Simulation summary

The (010) facet of MgIn2Sb (Cm) (d_slab = 10.3 Å) was studied in DFT-PBEsol, where its WF equals 4.17 eV. A sheet of Mo3Nb2VS12 was studied in DFT (LDA), where its WF equals 6.29 eV.